Simulation summary

Crystal; Case; Functional; Remark; Infrared (IR) absorption intensity lost per simulation cell, as for one line of the same height [km/mol]
amorphous SiO2 with 4.1 OH/nm²; loss peak (mostly the symmetric C-H stretch of CH3 bonded to O) in the infrared difference spectrum (after less before, reacting groups only, field normal to the surface, 20 cm-1 line width) of the step O-H* + O-Hf(OMe)3* → (O)2Hf(OMe)2* + MeOH (earlier: Hf(OMe)4 monomer binds at O-H and loses OMe as MeOH), cell area 1.5 nm²; r2SCAN+rVV10; "not checked against measurements; one small patch, and a learned potential made the glass; the product may have lower forms"; 94
otherwise H-terminated Si(110); loss peak (mostly the Si-H stretch of SiH bonded to Ge and two Si) in the infrared difference spectrum (after less before, reacting groups only, field normal to the surface, 20 cm-1 line width) of the step Si2H6(g) → Si2H5* + H* (at two bonded surface atoms (bare Si and bare Ge)), cell area 1.3 nm²; r2SCAN+rVV10; "not checked against measurements; the product may have lower forms"; 9.2
clean (111) surface of iridium; loss peak (mostly the antisymmetric deformation of CH3 bonded to C) in the infrared difference spectrum (after less before, reacting groups only, field normal to the surface, 20 cm-1 line width) of the step Et* + H* → C2H6 (earlier: C2H6 dissociates at a bond to H), cell area 1.0 nm²; r2SCAN+rVV10; "not checked against measurements; the product may have lower forms"; 2.6